Computed values

DFT-r2SCAN predicts that Cu3Au3Zn2 (Immm) has a states at the Fermi level per eV per atom of its element (Cu 3d) of 0.082, a states at the Fermi level per eV per atom of its element (Au 5d) of 0.061 and a states at the Fermi level per eV per atom of its element (Zn 3d) of 0.005.
DFT-r2SCAN predicts that KSiF6 (R-3m, rhombohedral) has a volume of 13.3 Å³ per atom.
DFT-r2SCAN predicts that β-Ti6Sn5 has a resistivity times mean free path along worst axis of 31.8 ×10⁻¹⁶ Ω m².
DFT-r2SCAN predicts that Co2Rh9Zn (P4/mmm, tetragonal) has a site moments (Co) of 2.28 μB.